Computed values

formula & case & functional & remark & d(Si–O) [Å] & d(Si–C) [Å] & Δz above the uppermost heavy atom of the adsorbate-free surface [Å] \\
\hline
clean (010)-oriented NiSi surface (Pnma convention, b shorter than a and c) & Si atom (bonded to O and 3 C) of intact adsorbed SiMe3(OH), adsorbate coverage of 0.89 per nm² & r²SCAN+rVV10 & the thin slab distorts; the surface is metastable, as it has a lower form & 1.74 & 1.85 & 3.2 \\